[DFT-r2SCAN] monoclinic Ga3Al3NAs5 [Pm, No. 6], neutral Al vacancy (V_{Al}) (next to 2 N), 24 atoms/cell (remark: doubtful: the result may have an error that comes from the set-up or the analysis): average nearest-neighbor outward relaxation at the defect site = 0.329 Å
[DFT-r2SCAN] MgCuSi [P31m], neutral Cu-on-Si antisite (next to 6 Cu and 3 Mg), 27-atom cell: average nearest-neighbor outward relaxation at the defect site = 0.013 Å, maximum atomic displacement in the host lattice = 0.090 Å